DFT results

r2SCAN+rVV10 predicts that a neutral Sb vacancy in MgSb4Se7 (C2/m) has a ΔM_tot per vacancy of 0.00 μ_B.
RPBE predicts that a (0 0 1) slab of Zr2BiO2 (I4/mmm) has a ΔE_N (RPBE) of -0.05 eV.